Task: estimate the BEEF-vdW result for FrPtH [Cmcm].
Answer: bulk modulus K 19 GPa

Task: estimate the r2SCAN-L result for NbTaV [Imma].
Answer: V/N 17.1 Å^3/atom

Q: What does r2SCAN meta-GGA give for cubic Cs2KRhF6 [Fm-3m, No. 225]?
A: The V/N is 18.6 Å^3/atom.

Task: estimate the SG4 result for LaSc2Ga3 [P4/mmm].
Answer: V/N 20.4 Å^3/atom

Q: What does MACE-MPA-0+D3(BJ) (machine-learned potential) give for orthorhombic GaAlTe2Se [Cmc21, No. 36]?
A: The formation enthalpy is -0.46 eV atom⁻¹.

Task: estimate the GGA-PBEsol result for tetragonal CaIr2Ge2 [I4/mmm, No. 139].
Answer: formation enthalpy -0.67 eV atom⁻¹

Task: estimate the MACE-MPA-0 (machine-learned potential) result for tetragonal ScNbO4 (scandium niobate) [I41/a, No. 88].
Answer: V/N 11.4 Å^3/atom

Q: What does PET-OMAD-S+D3(BJ) (machine-learned potential) give for tetragonal AlPS4 (aluminum thiophosphate) [I-4, No. 82]?
A: The lowest zone-centre optic mode frequency (negative when imaginary) is 110.5 cm^-1, the Tr(κL)/3 at room temperature is 5.135 W/m-K, the in-plane (⊥ c) lattice thermal conductivity at room temperature is 4.523 W/m-K, the κph ∥ c at room temperature is 6.360 W/m-K and the κl,avg (300 K, no isotope scattering) is 5.167 W/m-K.

Task: estimate the DFT-LDA result for trigonal ordered Mg0.25Cd0.75Se0.75Te0.25 [P3m1, No. 156] (remark: doubtful: the gap is so narrow that the bands may be crossed or inverted).
Answer: calculated min. direct gap 0.091 eV

Task: estimate the GGA-PBEsol result for hexagonal BaCdOSe [P63mc, No. 186] (+0.75% biaxial strain in the (0001) plane).
Answer: calculated E_gap 1.55 eV

Task: estimate the rVV10 result for orthorhombic InSbTe3 [Cmc21, No. 36].
Answer: V/N 33.9 Å^3/atom

Task: estimate the GGA-PBEsol result for orthorhombic LiHSe (lithium hydrogen selenide) [Ama2, No. 40].
Answer: formation enthalpy -0.64 eV atom⁻¹